2H-MoTe2:N (P63/mmc, [N] = 4.1×10²⁰ cm⁻³, 1.56% of Te sites), bulk layered compound, periodic impurities in the neutral charge state, lattice vectors from r2SCAN+rVV10 before doping, SOC off | r²SCAN on r²SCAN+rVV10 geometries (remark: not checked against measurements; its carriers are neither clearly free nor bound; the valence band edge is ill-defined) | energy of the lowest minority-spin VBM-derived level relative to the undoped VBM: -0.245 eV | minority-spin spectral weight of the lowest VBM sublevel: 43 % | doping-induced shift of the second-lowest level of the split valence band edge (minority spin): 0.283 eV | minority-spin spectral weight of the second-lowest level of the split valence band edge: 52 %
2H-MoTe2:P (P63/mmc, [P] = 4.1×10²⁰ cm⁻³, 1.56% of Te sites), bulk layered compound, periodic impurities in the neutral charge state, lattice vectors from r2SCAN+rVV10 before doping, SOC off | r²SCAN on r²SCAN+rVV10 geometries (remark: not checked against measurements; its carriers are neither clearly free nor bound; the valence band edge is ill-defined) | energy of the lowest minority-spin VBM-derived level relative to the undoped VBM: -0.174 eV | minority-spin spectral weight of the lowest VBM sublevel: 49 % | doping-induced shift of the second-lowest level of the split valence band edge (minority spin): 0.257 eV | minority-spin spectral weight of the second-lowest level of the split valence band edge: 49 %
AlSb (F-43m) at 6.25% O occupancy of the Sb site (1.1×10²¹ O atoms per cm³), neutral dopants repeated periodically, r2SCAN-rVV10 lattice constants of the undoped host, site symmetry 3m, SOC neglected | LAK on r²SCAN geometries (remark: not checked against measurements) | shift of the lowest majority-spin VBM-derived level upon doping: -0.224 eV | spectral weight of the lowest level of the split valence band edge (majority spin): 9 % | shift of the second-lowest majority-spin VBM-derived level upon doping: -0.082 eV | host VBM character of the second-lowest VBM-derived majority-spin level: 50 % | majority-spin doping shift of the third-lowest VBM split level: 0.074 eV | share of spectral weight in the third-lowest sublevel of the split VBM, majority spin: 18 %
2H-WSe2:Si (P63/mmc, [Si] = 6.7×10²⁰ cm⁻³, 2.08% of Se sites), bulk layered compound, periodic impurities in the neutral charge state, lattice vectors from r2SCAN+rVV10 before doping, SOC off | TASK on r²SCAN+rVV10 geometries (remark: not checked against measurements) | shift caused by doping in the lowest of the levels split from the top of the valence band: -0.070 eV | spectral weight carried by the lowest component of the split valence band maximum: 88 % | shift of the second-lowest VBM sublevel (doped − undoped): 0.917 eV | spectral weight of the second-lowest sublevel of the split valence band edge: 10 %
thallium-doped 3C-SiC (F-43m) with [Tl_Si] = 7.6×10²⁰ cm⁻³ (1.56% of that sublattice), periodic dopants in the neutral charge state, lattice vectors of the r2SCAN-relaxed undoped host, spin-orbit effects omitted | LAK on r²SCAN geometries (remark: not checked against measurements; the valence band edge is ill-defined) | shift of the lowest majority-spin VBM-derived level upon doping: -0.173 eV | spectral weight of the lowest level of the split valence band edge (majority spin): 56 % | shift of the second-lowest majority-spin VBM-derived level upon doping: 0.236 eV | host VBM character of the second-lowest VBM-derived majority-spin level: 41 %
BAs (F-43m) with Mg on 6.25% of the B sites (2.3×10²¹ cm⁻³), periodic array of neutral dopants, at the undoped r2SCAN lattice, no spin-orbit coupling | TASK on r²SCAN geometries (remark: not checked against measurements) | shift caused by doping in the lowest of the levels split from the top of the valence band: -1.362 eV | spectral weight carried by the lowest component of the split valence band maximum: 16 % | shift of the second-lowest VBM sublevel (doped − undoped): 0.404 eV | spectral weight of the second-lowest sublevel of the split valence band edge: 79 %
V-substituted Si3Ge (P-4m2, 2.08% of Si atoms replaced, dopant density 7.5×10²⁰ cm⁻³), chemically ordered alloy, supercell of neutral dopants, mm2 dopant site with 2 Si and 2 Ge nearest neighbors, lattice constants from undoped r2SCAN, SOC not included | TASK on r²SCAN geometries (remark: not checked against measurements; another form is close in energy, and other methods may prefer it) | shift of the lowest majority-spin VBM-derived level upon doping: -0.262 eV | spectral weight of the lowest level of the split valence band edge (majority spin): 78 % | shift of the second-lowest majority-spin VBM-derived level upon doping: 1.158 eV | host VBM character of the second-lowest VBM-derived majority-spin level: 10 % | majority-spin doping shift of the third-lowest VBM split level: 1.303 eV | share of spectral weight in the third-lowest sublevel of the split VBM, majority spin: 9 %
cubic BN (F-43m) with Zn on 1.56% of the B sites (1.3×10²¹ cm⁻³), periodic array of neutral dopants, at the undoped r2SCAN lattice, no spin-orbit coupling | HSE06 on r²SCAN geometries (remark: not checked against measurements; its carriers are neither clearly free nor bound; the valence band edge is ill-defined) | energy of the lowest minority-spin VBM-derived level relative to the undoped VBM: -0.259 eV | minority-spin spectral weight of the lowest VBM sublevel: 61 % | doping-induced shift of the second-lowest level of the split valence band edge (minority spin): 0.614 eV | minority-spin spectral weight of the second-lowest level of the split valence band edge: 36 %
MgZnO2 (Pmc21) with Zr on 12.5% of the Mg sites (2.6×10²¹ cm⁻³), ordered alloy, periodic array of neutral dopants, at the undoped r2SCAN lattice, site symmetry m, no spin-orbit coupling | r2SCAN (remark: not checked against measurements; the host is distorted throughout the cell; another form is close in energy, and other methods may prefer it) | shift caused by doping in the lowest of the levels split from the top of the valence band: -0.439 eV | spectral weight carried by the lowest component of the split valence band maximum: 29 % | shift of the second-lowest VBM sublevel (doped − undoped): -0.047 eV | spectral weight of the second-lowest sublevel of the split valence band edge: 46 %
crystalline InGaZnO4 (R3m) at a substitutional I doping level of 3.1×10²¹/cm³ (O-site fraction 6.25%), Ga and Zn each in their own layers, supercell of neutral dopants, dopant site with 1 Ga and 3 Zn nearest neighbors, lattice constants from undoped r2SCAN, SOC not included | LAK on r²SCAN geometries (remark: not checked against measurements; the structure may be peculiar to so small a cell; its carriers are neither clearly free nor bound; the valence band edge is ill-defined) | shift caused by doping in the lowest of the levels split from the top of the valence band: -0.556 eV | spectral weight carried by the lowest component of the split valence band maximum: 21 % | shift of the second-lowest VBM sublevel (doped − undoped): 0.066 eV | spectral weight of the second-lowest sublevel of the split valence band edge: 35 %
2H-MoTe2:Os (P63/mmc, [Os] = 5.4×10²⁰ cm⁻³, 4.17% of Mo sites), bulk layered host, neutral dopants in periodic supercell geometry, lattice held at undoped r2SCAN+rVV10 values, site sym. mm2, w/o SOC | HSE06 on r²SCAN+rVV10 geometries (remark: not checked against measurements) | shift caused by doping in the lowest of the levels split from the top of the valence band: -0.064 eV | spectral weight carried by the lowest component of the split valence band maximum: 85 % | shift of the second-lowest VBM sublevel (doped − undoped): 0.138 eV | spectral weight of the second-lowest sublevel of the split valence band edge: 10 %
HfS2 in space group P-3m1 doped to 3.1×10²⁰ cm⁻³ with As on the S sublattice (1.04% of sites), bulk layered compound, periodic impurities in the neutral charge state, lattice vectors from r2SCAN+rVV10 before doping, SOC off | r²SCAN on r²SCAN+rVV10 geometries (remark: not checked against measurements; the valence band edge is ill-defined) | energy of the lowest minority-spin VBM-derived level relative to the undoped VBM: -0.087 eV | minority-spin spectral weight of the lowest VBM sublevel: 47 % | doping-induced shift of the second-lowest level of the split valence band edge (minority spin): 0.038 eV | minority-spin spectral weight of the second-lowest level of the split valence band edge: 31 % | doping-induced shift of the third-lowest split valence-band-edge level in the minority-spin channel: 0.653 eV | spectral weight of the 3rd-lowest sublevel of the split valence band maximum, minority-spin channel: 14 %
GaAs (F-43m) with F on 6.25% of the As sites (1.4×10²¹ cm⁻³), ordered uncharged dopants of point symmetry mm2, r2SCAN-optimized lattice of the undoped material, spin-orbit effects ignored | r2SCAN (remark: not checked against measurements; the host is distorted throughout the cell) | shift caused by doping in the lowest of the levels split from the top of the valence band: -0.299 eV | spectral weight carried by the lowest component of the split valence band maximum: 47 % | shift of the second-lowest VBM sublevel (doped − undoped): 0.012 eV | spectral weight of the second-lowest sublevel of the split valence band edge: 27 %
Mn-doped 4H-SiC (P6₃mc, 1.56% of Si sites substituted, 7.6×10²⁰ cm⁻³), periodically repeated neutral dopants, k site coordinated by 4 C, r2SCAN lattice constants of the pristine host, site symmetry 3m, no SOC | TASK on r²SCAN geometries (remark: not checked against measurements; another form is close in energy, and other methods may prefer it) | shift of the lowest majority-spin VBM-derived level upon doping: -0.083 eV | spectral weight of the lowest level of the split valence band edge (majority spin): 86 % | shift of the second-lowest majority-spin VBM-derived level upon doping: 1.267 eV | host VBM character of the second-lowest VBM-derived majority-spin level: 10 %
γ-InSe (R3m) with P on 3.12% of the Se sites (5.3×10²⁰ cm⁻³), bulk layered crystal, periodic array of neutral dopants, site beside 3 In (in its layer's lower half, along z), at the undoped r2SCAN+rVV10 lattice, site symmetry 3m, no spin-orbit coupling | TASK on r²SCAN+rVV10 geometries (remark: not checked against measurements; another form is close in energy, and other methods may prefer it) | shift caused by doping in the lowest of the levels split from the top of the valence band: -0.542 eV | spectral weight carried by the lowest component of the split valence band maximum: 9 % | shift of the second-lowest VBM sublevel (doped − undoped): 0.139 eV | spectral weight of the second-lowest sublevel of the split valence band edge: 90 %
Bi-doped 4H-SiC (P6₃mc, 0.781% of C sites substituted, 3.8×10²⁰ cm⁻³), charge-neutral periodic doping, hexagonal site bonded to 4 silicon atoms, cell fixed to the undoped r2SCAN lattice, dopant site symmetry 3m, no spin-orbit interaction | TASK on r²SCAN geometries (remark: not checked against measurements; another form is close in energy, and other methods may prefer it; its carriers are neither clearly free nor bound) | shift of the lowest majority-spin VBM-derived level upon doping: -0.062 eV | spectral weight of the lowest level of the split valence band edge (majority spin): 77 % | shift of the second-lowest majority-spin VBM-derived level upon doping: 0.566 eV | host VBM character of the second-lowest VBM-derived majority-spin level: 15 %
S-doped 4H-SiC (P6₃mc, 1.56% of Si sites substituted, 7.6×10²⁰ cm⁻³), q = 0 dopants repeated periodically, hexagonal site bonded to 4 C, r2SCAN lattice constants of the undoped host, Cₛ site symmetry, spin-orbit omitted | LAK on r²SCAN geometries (remark: not checked against measurements; another form is close in energy, and other methods may prefer it) | shift caused by doping in the lowest of the levels split from the top of the valence band: -0.333 eV | spectral weight carried by the lowest component of the split valence band maximum: 10 % | shift of the second-lowest VBM sublevel (doped − undoped): -0.017 eV | spectral weight of the second-lowest sublevel of the split valence band edge: 48 % | doping-induced shift of the third-lowest split valence band edge level: 0.137 eV | spectral weight of level 3 (third-lowest in energy) of the split valence band edge: 34 %
Cl-doped In2O3 (Ia-3, 4.8×10²⁰ cm⁻³, 1.04% of O sites substituted), periodic dopants in the neutral charge state, lattice vectors of the r2SCAN-relaxed undoped host, spin-orbit effects omitted | r2SCAN (remark: not checked against measurements) | shift caused by doping in the lowest of the levels split from the top of the valence band: -0.139 eV | spectral weight carried by the lowest component of the split valence band maximum: 10 % | shift of the second-lowest VBM sublevel (doped − undoped): -0.004 eV | spectral weight of the second-lowest sublevel of the split valence band edge: 88 %
F-43m ZnSe host with antimony incorporated at 3.12% of the selenium lattice positions (6.9×10²⁰ cm⁻³), neutral dopant in a -43m configuration, repeated periodically, cell clamped at the dopant-free r2SCAN lattice, SO coupling ignored | r2SCAN (remark: not checked against measurements; another form is close in energy, and other methods may prefer it; its carriers are neither clearly free nor bound; the valence band edge is ill-defined) | energy of the lowest minority-spin VBM-derived level relative to the undoped VBM: -0.224 eV | minority-spin spectral weight of the lowest VBM sublevel: 52 % | doping-induced shift of the second-lowest level of the split valence band edge (minority spin): 0.459 eV | minority-spin spectral weight of the second-lowest level of the split valence band edge: 46 %
Pb-substituted 4H-SiC (P63mc, 6.25% of C atoms replaced, dopant density 3.0×10²¹ cm⁻³), charge-neutral periodic doping, hexagonal site bonded to 4 silicon atoms, cell fixed to the undoped r2SCAN lattice, dopant site symmetry 3m, no spin-orbit interaction | HSE06 on r²SCAN geometries (remark: not checked against measurements; the structure may be peculiar to so small a cell; another form is close in energy, and other methods may prefer it; the doped cell is a semimetal) | shift caused by doping in the lowest of the levels split from the top of the valence band: -0.354 eV | spectral weight carried by the lowest component of the split valence band maximum: 70 % | shift of the second-lowest VBM sublevel (doped − undoped): 3.813 eV | spectral weight of the second-lowest sublevel of the split valence band edge: 11 %
Zn-doped 4H-SiC (P6₃mc, 1.56% of Si sites substituted, 7.6×10²⁰ cm⁻³), charge-neutral periodic doping, hexagonal site bonded to 4 carbon atoms, cell fixed to the undoped r2SCAN lattice, dopant site symmetry 3m, no spin-orbit interaction | TASK on r²SCAN geometries (remark: not checked against measurements; another form is close in energy, and other methods may prefer it; the valence band edge is ill-defined) | shift of the lowest majority-spin VBM-derived level upon doping: -0.252 eV | spectral weight of the lowest level of the split valence band edge (majority spin): 27 % | shift of the second-lowest majority-spin VBM-derived level upon doping: 0.114 eV | host VBM character of the second-lowest VBM-derived majority-spin level: 70 %
In-doped 4H-SiC (P6₃mc, 0.781% of Si sites substituted, 3.8×10²⁰ cm⁻³), charge-neutral periodic doping, hexagonal site bonded to 4 carbon atoms, cell fixed to the undoped r2SCAN lattice, dopant site symmetry 3m, no spin-orbit interaction | r2SCAN (remark: not checked against measurements; another form is close in energy, and other methods may prefer it; its carriers are neither clearly free nor bound; the valence band edge is ill-defined) | shift of the lowest majority-spin VBM-derived level upon doping: -0.096 eV | spectral weight of the lowest level of the split valence band edge (majority spin): 40 % | shift of the second-lowest majority-spin VBM-derived level upon doping: 0.104 eV | host VBM character of the second-lowest VBM-derived majority-spin level: 55 %
SiGe (F-43m) at 6.25% O occupancy of the Ge site (1.5×10²¹ O atoms per cm³), ordered alloy, periodic array of neutral dopants, at the undoped r2SCAN lattice, site symmetry mm2, no spin-orbit coupling | r2SCAN (remark: not checked against measurements; the host is distorted throughout the cell; its carriers are neither clearly free nor bound; the valence band edge is ill-defined) | shift caused by doping in the lowest of the levels split from the top of the valence band: -0.399 eV | spectral weight carried by the lowest component of the split valence band maximum: 37 % | shift of the second-lowest VBM sublevel (doped − undoped): 0.118 eV | spectral weight of the second-lowest sublevel of the split valence band edge: 26 % | doping-induced shift of the third-lowest split valence band edge level: 0.935 eV | spectral weight of level 3 (third-lowest in energy) of the split valence band edge: 16 %
F-43m SiGe host with beryllium incorporated at 1.56% of the silicon lattice positions (3.7×10²⁰ cm⁻³), chemically ordered alloy, periodic neutral impurities, r2SCAN lattice of the undoped host, spin-orbit coupling neglected | LAK on r²SCAN geometries (remark: not checked against measurements) | shift caused by doping in the lowest of the levels split from the top of the valence band: -0.488 eV | spectral weight carried by the lowest component of the split valence band maximum: 9 % | shift of the second-lowest VBM sublevel (doped − undoped): 0.128 eV | spectral weight of the second-lowest sublevel of the split valence band edge: 91 %